Computed values

1. bare Cu(111), surface Cu atom (bonded to 9 Cu, and to Cl of the adsorbate; 0.2 Å above the adsorbate-free surface's top heavy atom; one of 2 alike) beside intact adsorbed ZnCl2, coverage 1.14 per nm²: RPBE ΔSCF on r2SCAN+rVV10 geometries (remark: its lab check passed, but had no case like this; at best metastable, as a reacted form is lower) Cu 2p3/2 core-level binding energy relative to E<sub>F</sub> (calibrated against one experimental peak) 932.48 eV, XPS chemical shift of Cu 2p3/2 from the substrate component -0.33 eV
2. gaseous (N,N'-diisopropylacetamidinato)copper dimer ([Cu(iPr-amd)]2), Cu atom (bonded to 2 N; one of 2 alike), isolated molecule: RPBE ΔSCF on r2SCAN+rVV10 geometries (remark: its lab check passed, but lacked some of these elements; its calibration, in a metal, may not carry over; less sure for a transition metal in a compound) Cu 2p3/2 core-electron binding energy (CEBE) relative to vacuum after calibration to a single measured line 937.41 eV